{"compound": "Ta-for-Cu substitution at the (211) twin boundary in θ-CuAl2", "system": "lowest-energy site, one solute atom per 0.74 nm²", "method": "DFT (r2SCAN)", "remark": "a lower, rearranged form isn't counted", "distance from the Ta solute to the nearest Cu atom [angstrom]": 2.49, "distance from the Ta solute to the nearest Al atom [angstrom]": 2.57, "Ta solute Voronoi volume [Å^3]": 14.2}